Computed values

| Compound | Space group | System | Method | Remark | Result |
|---|---|---|---|---|---|
| InZnSc2 | P4/mmm, #123 | +4.5% shear strain between [100] and [001] | WC | - | mean density of states in a window of roughly ±0.2 eV centred on E_F 0.780 states/eV per atom; ⟨v_F⟩ 2.781 10⁵ m/s |
| VTe2 | P-3m1, #164 | - | mBEEF | doubtful: the cells may be in different spin or electronic states, so their differences needn't come from the stated change | mean density of states in a window of roughly ±0.2 eV centred on E_F 0.622 states/eV per atom; ⟨v_F⟩ 2.978 10⁵ m/s; spin polarization around the Fermi energy 65.17 %; maximum local spin moment 1.804 μB |
| CuAuYMg | F-43m, #216 | - | GGA-PBEsol | - | mean density of states in a window of roughly ±0.2 eV centred on E_F 0.654 states/eV per atom; ⟨v_F⟩ 5.606 10⁵ m/s; Hill shear modulus 20.87 GPa; Young's modulus (Voigt–Reuss–Hill average) 57.96 GPa; elastic constant C11 113.8 GPa; elastic constant C12 72.90 GPa |
| YPt6B2 | P6/mmm | - | r²SCAN | - | mean density of states in a window of roughly ±0.2 eV centred on E_F 0.271 states/eV per atom |
| AgNi2Sb | Fm-3m, #225 | - | GGA-PBEsol | - | mean density of states in a window of roughly ±0.2 eV centred on E_F 0.562 states/eV per atom; ⟨v_F⟩ 5.700 10⁵ m/s; Hill shear modulus 32.30 GPa; Young's modulus (Voigt–Reuss–Hill average) 90.67 GPa; elastic constant C11 173.7 GPa; elastic constant C12 147.8 GPa |
| LaCd4Ba | F-43m, #216 | - | r²SCAN | - | mean density of states in a window of roughly ±0.2 eV centred on E_F 0.681 states/eV per atom; unscreened plasma energy averaged over polarisation directions 3.890 eV; directionally averaged resistivity–mean free path product 17.47 10⁻¹⁶ Ω m² |
| HfB | Cmcm | - | MS-B86bl | - | mean density of states in a window of roughly ±0.2 eV centred on E_F 0.509 states/eV per atom; ⟨v_F⟩ 4.410 10⁵ m/s |
| Al3PtNi2 | Cmmm, #65 | on the lattice of Ni2CuAl3 | HSE06 | - | mean density of states in a window of roughly ±0.2 eV centred on E_F 0.275 states/eV per atom |